Computed values

formula; space group; system; method; remark; result
tetragonal Ge2 Zr3; P4/mbm; neutral zirconium monovacancy (6-fold site), periodic cell with 30 atoms; r2SCAN meta-GGA; -; "average nearest-neighbor outward relaxation at the defect site -0.027 Å; maximum change in position of a host atom 0.084 Å"
Rb5AgSb2; R-3m; neutral Sb vacancy, 32-atom cell; r2SCAN meta-GGA; -; "average nearest-neighbor outward relaxation at the defect site -0.511 Å; maximum change in position of a host atom 0.511 Å"
tetragonal Cu1 Ga3 La2 Pd4; P-4m2; neutral palladium monovacancy (site 3 of 3), periodic cell with 30 atoms; r2SCAN meta-GGA; -; "average nearest-neighbor outward relaxation at the defect site -0.270 Å; maximum change in position of a host atom 0.490 Å"
K3ReC4N4O2; P-1; neutral O vacancy, 28-atom cell; HSE06 hybrid DFT; -; "average nearest-neighbor outward relaxation at the defect site 0.499 Å; maximum change in position of a host atom 1.413 Å"
tetragonal Al5 Co1 Hf1; P4/mmm; neutral hafnium monovacancy, periodic cell with 28 atoms; r2SCAN meta-GGA; -; "average nearest-neighbor outward relaxation at the defect site -0.049 Å; maximum change in position of a host atom 0.055 Å"
La2Pt4CuSi3; C222; neutral La vacancy, 40-atom cell; DFT (PBEsol); -; "average nearest-neighbor outward relaxation at the defect site -0.021 Å; maximum change in position of a host atom 0.089 Å"
Cs2CaSe2; C2/c; neutral Cs vacancy, 30-atom cell; DFT (PBEsol); -; "average nearest-neighbor outward relaxation at the defect site -0.046 Å; maximum change in position of a host atom 0.493 Å"
Ti2CF2 MXene; -; neutral carbon monovacancy, periodic cell with 35 atoms; r2SCAN+D3(BJ); -; "average nearest-neighbor outward relaxation at the defect site 0.004 Å; maximum change in position of a host atom 0.024 Å"
tetragonal La3 Sc1 Sn12; P4/mmm; neutral tin monovacancy (site 5 of 5), periodic cell with 32 atoms; r2SCAN meta-GGA; -; "average nearest-neighbor outward relaxation at the defect site -0.044 Å; maximum change in position of a host atom 0.233 Å"
trigonal Ni31 Si12; P321; neutral nickel monovacancy (site 2 of 8), periodic cell with 43 atoms; r2SCAN meta-GGA; -; "average nearest-neighbor outward relaxation at the defect site -0.036 Å; maximum change in position of a host atom 0.494 Å"
tetragonal Co2 Mn1 Sn1; P4/mmm; neutral tin on the manganese site, periodic cell with 32 atoms; r2SCAN meta-GGA; -; "average nearest-neighbor outward relaxation at the defect site 0.040 Å; maximum change in position of a host atom 0.089 Å"
monoclinic Mo1 S3 Se5 W3; Pm; neutral selenium on the tungsten site (next to 2 S and 4 Se), periodic cell with 24 atoms; r2SCAN+D3(BJ); -; "average nearest-neighbor outward relaxation at the defect site 0.077 Å; maximum change in position of a host atom 0.153 Å"
monoclinic Al1 B2 In1 N4; Pm; neutral boron monovacancy (site 1 of 2), periodic cell with 32 atoms; r2SCAN meta-GGA; -; "average nearest-neighbor outward relaxation at the defect site 0.299 Å; maximum change in position of a host atom 0.482 Å"
tetragonal Al2 Cu9 Ge1; P4/mmm; neutral copper monovacancy (site 1 of 4), periodic cell with 48 atoms; r2SCAN meta-GGA; -; "average nearest-neighbor outward relaxation at the defect site -0.029 Å; maximum change in position of a host atom 0.040 Å"
monoclinic Al3 In4 Sb7; Cm; neutral indium monovacancy (site 1 of 4), periodic cell with 42 atoms; r2SCAN meta-GGA; -; "average nearest-neighbor outward relaxation at the defect site -0.385 Å; maximum change in position of a host atom 0.435 Å"
K5AuO2Te; P4/mmm; neutral Te-on-Au antisite, 36-atom cell; r2SCAN meta-GGA; -; "average nearest-neighbor outward relaxation at the defect site 0.110 Å; maximum change in position of a host atom 0.110 Å"
rhombohedral Mg1 Se5 Te2 Zn6; R3m; neutral selenium monovacancy (site 1 of 5), periodic cell with 42 atoms; HSE06 hybrid DFT; -; "average nearest-neighbor outward relaxation at the defect site -0.021 Å; maximum change in position of a host atom 0.890 Å"
PdAu3Cu3Sn5; Cm; neutral Sn vacancy (site 1 of 5), 36-atom cell; r2SCAN meta-GGA; doubtful: a label or description may not fit the structure that was computed; average nearest-neighbor outward relaxation at the defect site -0.423 Å
tetragonal La2 O2 Zn1; I4/mmm; neutral zinc monovacancy, periodic cell with 25 atoms; r2SCAN meta-GGA; -; "average nearest-neighbor outward relaxation at the defect site 0.003 Å; maximum change in position of a host atom 0.075 Å"
rhombohedral La1 Na1 Se2; R-3m; neutral selenium monovacancy, periodic cell with 52 atoms; r2SCAN meta-GGA; doubtful: the run may have ended in a false, metastable or unconverged electronic or spin state; "average nearest-neighbor outward relaxation at the defect site 0.120 Å; maximum change in position of a host atom 0.155 Å"
orthorhombic Cd1 S3 Sn2; Imm2; neutral sulfur monovacancy (4-fold site), periodic cell with 30 atoms; r2SCAN+rVV10; -; "average nearest-neighbor outward relaxation at the defect site -0.353 Å; maximum change in position of a host atom 0.713 Å"
orthorhombic Fe1 Pt1 Ru1 V1; Pmmm; neutral vanadium on the iron site, periodic cell with 32 atoms; r2SCAN meta-GGA; doubtful; "average nearest-neighbor outward relaxation at the defect site 0.013 Å; maximum change in position of a host atom 0.175 Å"
monoclinic Cd2 S1 Te1; Cm; neutral sulfur on the tellurium site (site 1 of 2), periodic cell with 32 atoms; r2SCAN meta-GGA; -; "average nearest-neighbor outward relaxation at the defect site -0.199 Å; maximum change in position of a host atom 0.267 Å"
hexagonal Fe6 Ge1 Mn1; P-6m2; neutral germanium on the iron site (site 2 of 2), periodic cell with 24 atoms; r2SCAN meta-GGA; -; "average nearest-neighbor outward relaxation at the defect site 0.021 Å; maximum change in position of a host atom 0.155 Å"
Ti4Fe5Al; P4/mmm; neutral Fe vacancy (next to 6 Fe and 8 Ti), 40-atom cell; r2SCAN meta-GGA; doubtful: a label or description may not fit the structure that was computed; average nearest-neighbor outward relaxation at the defect site -0.008 Å
WSSe; Pnma; neutral S vacancy, 24-atom cell; r2SCAN+D3(BJ); -; "average nearest-neighbor outward relaxation at the defect site -0.050 Å; maximum change in position of a host atom 0.079 Å"
Cs2NaAlF6; Fm-3m; neutral Na-on-Al antisite, 40-atom cell; r2SCAN meta-GGA; -; "average nearest-neighbor outward relaxation at the defect site 0.341 Å; maximum change in position of a host atom 0.341 Å"
cubic Ag1 O8 Pd6 Y1; Pm-3; neutral oxygen monovacancy, periodic cell with 32 atoms; r2SCAN meta-GGA; -; "average nearest-neighbor outward relaxation at the defect site -0.165 Å; maximum change in position of a host atom 0.271 Å"
orthorhombic Co1 Cu4 Ni3; Cmm2; neutral cobalt monovacancy, periodic cell with 32 atoms; r2SCAN meta-GGA; -; "average nearest-neighbor outward relaxation at the defect site -0.027 Å; maximum change in position of a host atom 0.136 Å"
Sc4Pt2AgZn; R-3m; neutral Sc-on-Pt antisite, 32-atom cell; r2SCAN meta-GGA; -; "average nearest-neighbor outward relaxation at the defect site 0.142 Å; maximum change in position of a host atom 0.211 Å"
Cu6ZnGa; P-6m2; neutral Cu vacancy (site 2 of 2), 24-atom cell; r2SCAN meta-GGA; -; "average nearest-neighbor outward relaxation at the defect site -0.024 Å; maximum change in position of a host atom 0.083 Å"
rhombohedral Ca4 Sn2 Zn1; R-3m; neutral tin on the zinc site, periodic cell with 28 atoms; r2SCAN meta-GGA; -; "average nearest-neighbor outward relaxation at the defect site 0.039 Å; maximum change in position of a host atom 0.044 Å"